Computed values

- reaction Ru(CH3)Cp(CO)2(g) + CH3OH(g) → Ru(s) + CpH(g) + HCHO(g) + 2 CO(g) + CH4(g): optB88-vdW//rev-vdW-DF2 (remark: this method missed its lab check, putting depositions too far uphill) ΔE$_{elec}$ of reaction 2.05 eV, reaction free energy ΔG(T = 200 °C, p$_i$ = 1 bar for each gas) -0.24 eV, reaction free energy ΔG(T = 300 °C, p$_i$ = 1 bar for each gas) -0.66 eV, reaction free energy ΔG(T = 400 °C, p$_i$ = 1 bar for each gas) -1.07 eV
- bare TiN(100) slab, tricarbonyl(trimethylenemethane)ruthenium adsorbed on a full inhibitor layer of 1,2,4-triazole (bound by triazole → C2H2N3* + ½ H2; 5.6 per nm²), less one molecule per cell,, 1.78 nm² cell: rev-vdW-DF2//r2SCAN+rVV10 (remark: not checked against measurements) E$_{ads}$ of the molecule (negative = bound) -0.72 eV